Computed values

## amorphous Ga-Zn mixed oxide with a molar Ga-to-Zn ratio of 5:1, Ga atom (neighbours O at 1.84, 1.88, 1.89 and 1.98 Å; nearest metal Ga at 2.89 Å; 1.8 Å from the defect) at an O vacancy (charge +1; the missing O was bonded to 3 Ga; nearest metals Ga at 1.8 Å, Ga at 1.9 Å, Ga at 2.5 Å, Zn at 3.1 Å and Ga at 3.4 Å)
HSE06 on r2SCAN geometries results
remark: not checked against measurements; a learned potential made the glass; this method's Ga and In couplings were 30 to 70% too small in two measured radicals; the isotropic part lacks core polarization; this form is never the stable one in HSE06
isotropic ⁶⁹Ga hyperfine coupling: 519 MHz
principal ⁶⁹Ga hyperfine value (smallest in size): 494 MHz
principal ⁶⁹Ga hyperfine value (middle in size): 497 MHz
principal ⁶⁹Ga hyperfine value (largest in size): 565 MHz